At the r2SCAN+rVV10 with HSE06 band edges level, I4/mmm Ba3In2O6(001) on R-3m CuRhO2(01-12) shows a valence band discontinuity ΔEv (positive if higher in Ba3In2O6) of -1.03 eV and a conduction band discontinuity ΔEc (positive if higher in Ba3In2O6) of -1.21 eV.
According to r²SCAN, the Cd2SeTe(001)/CoSi interface has an areal energy density of the interface of 1.90 J/m2.
According to r2SCAN+rVV10, the LaInO3(001)–Fe(110) interface has an interface spacing of 1.32 Å.
According to r²SCAN, the (011) surface of Na3CuTa4O12 (sodium copper tantalum oxide) (Pm, no. 6) (remark: perhaps lowered by a distortion) has a γ_surf of 1.28 J/m2.
At the HSE06+SOC level, the ZnxCd1−xSe (x = 0.125)/CdxMg1−xSe (x = 0.375) interface, (001) orientation, at the in-plane lattice constant of Zn0.25Cd0.75Se shows a conduction band discontinuity ΔEc (positive if higher in Cd0.375Mg0.625Se) of 0.670 eV, a valence band discontinuity ΔEv (positive if higher in Zn0.125Cd0.875Se) of 0.476 eV, a calculated band gap Eg of Zn0.125Cd0.875Se of 1.44 eV and a calculated band gap Eg of Cd0.375Mg0.625Se of 2.58 eV.
According to r2SCAN+rVV10 with HSE06 band edges, P-3m1 ZrSe2(0001) on P63mc MgTe(10-10) has a valence band discontinuity ΔEv (positive if higher in ZrSe2) of -0.195 eV and a conduction band discontinuity ΔEc (positive if higher in ZrSe2) of -2.46 eV.
According to HSE06+SOC, the Si/Ge interface, (001) orientation, at the in-plane lattice constant of Si0.25Ge0.75 has a conduction band discontinuity ΔEc (positive if higher in Ge) of 0.727 eV, a valence band discontinuity ΔEv (positive if higher in Si) of -0.651 eV, a calculated band gap Eg of Si of 0.627 eV and a calculated band gap Eg of Ge of 0.704 eV. As measured, the interface of Si with Ge has a conduction band offset of 0.24 eV (in size, 298 K, n-Ge on p-Si heterojunction, capacitance-voltage) and a valence band offset of 0.4 eV (in size, (111) face, Si deposited on cleaved Ge(111), photoemission).
According to r2SCAN+rVV10 with HSE06 band edges, the hexagonal InN(10-10)/orthorhombic CaSnO3(010) heterojunction has a valence band discontinuity ΔEv (positive if higher in InN) of 1.90 eV and a conduction band discontinuity ΔEc (positive if higher in InN) of -1.63 eV.
At the r2SCAN+rVV10 with HSE06 band edges level, Im-3m Mo(110) on I41/amd ScVO4(110) (remark: this method failed a lab check: a barrier's change between two metals on one substrate) shows an electron barrier height of 0.484 eV and a hole barrier height of 3.66 eV.
At the r2SCAN+rVV10 with HSE06 band edges level, a hexagonal Ti(0001)/orthorhombic Cu3AsS4(110) Schottky contact (remark: this method failed a lab check: a barrier's change between two metals on one substrate) shows an electron barrier height of 0.468 eV and a hole barrier height of 0.502 eV.
At the r2SCAN+rVV10 with HSE06 band edges level, Fm-3m HfN(100) on F-43m BN(100) (remark: this method failed a lab check: a barrier's change between two metals on one substrate) shows an electron barrier height of 2.11 eV and a hole barrier height of 3.68 eV.
According to r2SCAN+rVV10, P-3m1 PdTe2(0001) on Pm-3m BaSnO3(100) has a shortest film–substrate distance of 2.91 Å and a dipole-induced potential shift at the interface of -0.213 eV.